{"formula": "PtAgCuAl3", "sg": "Pmm2, #25", "case": "Fe_{Cu}, 1 of 4 replaced", "xc": "HSE", "density of states within about 0.4 eV of the Fermi level [states/eV per atom]": 0.347, "spin polarisation near the Fermi level [%]": -0.95, "net spin moment of the cell [μB]": 2.062, "largest spin moment on one atom [μB]": 2.614}